DFT results

At the DFT-PBEsol level, Ti6SnN3 (Cmcm) (compare: mixture) shows a volume in PBEsol of 12.74 Å³ per atom, a formation energy in PBEsol of -1.355 eV per atom and a largest moment on an atom in PBEsol of 0.00 μB.